First-principles data

Ti3VZn4 (Pmmm) by r2SCAN -> B0 114 GPa